the first transition state in the aqueous cleavage of the Si-Si bond of Si(SiH3)3-SiH3 (a cluster model of silicon) by water (helped by NH3), 3 further explicit waters, etchant at 1 mol/L, associative path; at this point: Si-O forms and H transfer by B3LYP-D4/C-PCM => r(Si–Si_leaving) 2.347 angstrom, imag. freq. (abs. value) 58 cm^-1, Si···O distance for the bond being formed 2.025 angstrom, attack angle relative to the bond to the leaving group 89 deg
first transition state in the aqueous cleavage of the Si-Si bond of Si(OH)3-SiH2BH3⁻ (a cluster model of boron-doped silicon) by water, 3 further explicit waters, in pure water, associative path; at this point: Si-O forms and 2 H transfers by B3LYP-D4/C-PCM => r(Si–Si_leaving) 2.369 angstrom, imag. freq. (abs. value) 589 cm^-1, Si···O distance for the bond being formed 1.871 angstrom, attack angle relative to the bond to the leaving group 91 deg
first intermediate in the aqueous cleavage of the Si-Si bond of Si(SiH3)3-SiH3 (a cluster model of silicon) by OH⁻ with N(CH3)4⁺, 3 further explicit waters, etchant at 1 mol/L, its parts already together, associative path; at this point: adduct by B3LYP-D4/C-PCM => r(Si–Si_leaving) 2.336 angstrom, new-bond length d(Si–O) 1.812 angstrom, angle between the newly formed bond and the leaving-group bond 100 deg
second intermediate in the aqueous oxidation of the Si-Si bond of Si(OH)3-SiH2BH3⁻ (a cluster model of boron-doped silicon) by peracetic acid, 3 further explicit waters, etchant at 1 mol/L, multistep oxidation; at this point: adduct by B3LYP-D4/C-PCM => r(Si–Si_leaving) 2.360 angstrom